Q: What does HSE06+D3(BJ) give for a 2D form of NbSe2IBr (P-1) (2 layers thick) (remark: doubtful)?
A: The hole mass (harmonic mean over directions) is 1.477 m_e.

Task: estimate the DFT (PBEsol) result for Co3Pt4Cu (P4/mmm).
Answer: lowest optical phonon at the zone centre (negative if imaginary) 55.91 cm⁻¹

Task: estimate the DFT (r2SCAN) result for a (010)-oriented surface of monoclinic La2MnNiO6 (slab thickness = 10.8 Å).
Answer: surface energy 1.43 J/m²

Task: estimate the DFT (PBEsol) result for a (110)-oriented surface of ordered Mg0.5Zn0.5Se (I-42d) (slab thickness = 8.2 Å).
Answer: ionization energy 6.02 eV